DFT results

* orthorhombic Nb14Ba4O23 (Cmmm), Mn_{i} defect: DFT-r2SCAN interstitial manganese binding energy -2.75 eV, relaxation volume of one Mn interstitial 12.3 Å^3, total magnetic moment of the cell with one extra Mn atom relative to the pristine cell 3.22 μB
* trigonal AlGa2Pt2 (P-3m1), Mn_{i} defect: DFT-r2SCAN interstitial manganese binding energy -0.34 eV, relaxation volume of one Mn interstitial 6.1 Å^3, total magnetic moment of the cell with one extra Mn atom relative to the pristine cell 4.39 μB